{"formula": "amorphous InGaZnO_x (In/Ga/Zn molar ratio 1/3/2)", "case": "O atom (bonded to 1 Ga and 2 Zn; 3.31 Å from the defect) at interstitial H (charge +1; as a hydroxyl; nearest metals Ga at 2.3 Å, Zn at 2.4 Å, Zn at 2.4 Å, Ga at 2.7 Å and Zn at 2.7 Å)", "xc": "HSE06 on r2SCAN geometries", "remark": "such values missed their lab check; a learned potential made the glass", "C_Q(¹⁷O) [MHz]": 4.20}
{"formula": "ZrO₂:Se in the polar Pca21 orthorhombic phase, 6.25% anion-site substitution", "case": "zero stress, Zr₃₂O₆₀Se₄ supercell, homogeneous switching via Pbcm with O atoms crossing the cation planes", "xc": "r2SCAN+rVV10", "remark": "not checked against measurements", "ΔE_sw (switching barrier) [meV per formula unit]": 66.2, "energy difference between the reversed and initial states at fixed dopant positions [meV per formula unit]": -0.3, "P_s along c (ΔP/2) [μC/cm2]": 55.7}